- V0.75Sn0.25O2 (Pmma), random mixed crystal: r²SCAN+U (remark: The cell didn't keep the structure that is given, since the atoms of one kind of site moved 0.18 Å together, so its values are those of a distorted form) avg. interatomic distance for bonded V–O pairs 1.95 Å, avg. interatomic distance for bonded Sn–O pairs 2.04 Å